Q: What does HSE give for an O vacancy near the interface of orthorhombic HfO2(100) on amorphous Al2O3 (2.8 Å into the orthorhombic HfO2 from interface 2, at a site bonded to 4 Hf) (remark: one site in one model; shallow levels aren't counted; a nearby site is lower; a lower state of another sort isn't counted)?
A: The stable charge with the Fermi level at the VBM of orthorhombic HfO2 is 2 e and the stable charge with the Fermi level at the CBM of orthorhombic HfO2 is -2 e.

Task: estimate the HSE result for an O vacancy near the interface of orthorhombic HfO2(100) on amorphous SiO2 (4.6 Å into the amorphous SiO2 from interface 2, at a site bonded to 2 Si) (remark: one site in one model; shallow levels aren't counted).
Answer: stable charge with the Fermi level at the VBM of orthorhombic HfO2 2 e and stable charge with the Fermi level at the CBM of orthorhombic HfO2 0.00 e